wurtzite GaN, Tiᵢ, charge +2, spin 1, about C3v symmetry, nucleus: N with 4 Ga at 1.98 to 2.02 Å and 1 Ti at 2.34 Å, 2.34 Å from the atom with the most spin, mean of 3 alike / r2SCAN on HSE06 geometries (remark: in a test radical the isotropic part was over 25% off the all-electron value) / ¹⁴N Fermi contact hyperfine constant 5.49 MHz / dipolar hyperfine coupling T of ¹⁴N (A∥ = A_iso + 2T) 0.92 MHz
beta-Si₃N₄ (P6₃/m), Mg_Si–V_N complex, charge 0, spin 1/2, on the N site with 3 Si at a mean 1.73 Å, about Cs symmetry, nucleus: N with 3 Si at 1.69 to 1.76 Å, 1.69 Å from the atom with the most spin, mean of 2 alike / HSE (remark: this charge is never the stable one) / ¹⁴N Fermi contact hyperfine constant 5.35 MHz / dipolar hyperfine coupling T of ¹⁴N (A∥ = A_iso + 2T) 1.56 MHz / quadrupolar coupling constant C_Q for nitrogen-14 -2.31 MHz / nuclear quadrupole coupling asymmetry η 0.25 / Voronoi spin population of the atom 0.028 electrons / s-projected spin magnetization within the atom's PAW sphere 0.002 electrons
2H-AlN, O_N–V_N complex, charge +1, spin 1/2, about Cs symmetry, nucleus: N with 4 Al at 1.87 to 1.90 Å, 3.68 Å from the atom with the most spin, mean of 2 alike / r2SCAN on HSE06 geometries (remark: in a test radical the isotropic part was over 25% off the all-electron value) / ¹⁴N Fermi contact hyperfine constant 9.20 MHz / dipolar hyperfine coupling T of ¹⁴N (A∥ = A_iso + 2T) 1.25 MHz
Si₂N₂O (Cmc2₁), Zn_Si, charge -1, spin 1/2, about C1 symmetry, nucleus: N with 2 Si at 1.73 Å and 1 Zn at 2.03 Å, with the most spin / PBEsol on HSE06 geometries / ¹⁴N Fermi contact hyperfine constant 13.1 MHz / dipolar hyperfine coupling T of ¹⁴N (A∥ = A_iso + 2T) 24.7 MHz / quadrupolar coupling constant C_Q for nitrogen-14 2.66 MHz / Voronoi spin population of the atom 0.533 electrons